DFT results

Compound	Symmetry	System	Theory	Result
cubic CuIn4AlO8	F-43m	neutral oxygen vacancy (next to 1 Cu and 3 In), periodic cell with 28 atoms	DFT (PBEsol)	average DOS within approximately ±0.4 eV of the Fermi level 0.282 states/eV per atom; net μ_spin per cell 0.000 μ_B; largest local magnetic moment (spin contribution) 0.000 μ_B
tetragonal Y4SiAs2Se	I-4m2	bismuth substitutional on selenium, 1 out of 8	rev-vdW-DF2	average DOS within approximately ±0.4 eV of the Fermi level 0.250 states/eV per atom
PdCoO2 delafossite	-	-	BLYP	average DOS within approximately ±0.4 eV of the Fermi level 0.446 states/eV per atom
hexagonal Rh3In	P6_3/mmc	-	DFT (r2SCAN)	average DOS within approximately ±0.4 eV of the Fermi level 0.912 states/eV per atom
monoclinic MgPd4Sb	C2/m	neutral magnesium vacancy, periodic cell with 36 atoms	DFT (r2SCAN)	average DOS within approximately ±0.4 eV of the Fermi level 0.390 states/eV per atom
orthorhombic CuPtSb	Cmce	-	vdW-DF3-opt2	average DOS within approximately ±0.4 eV of the Fermi level 0.380 states/eV per atom
hexagonal Ti4GeN3	P6_3/mmc	-	HISS	average DOS within approximately ±0.4 eV of the Fermi level 0.349 states/eV per atom
monoclinic Hf5Nb3CN7	Pm	-	vdW-DF-cx	average DOS within approximately ±0.4 eV of the Fermi level 0.380 states/eV per atom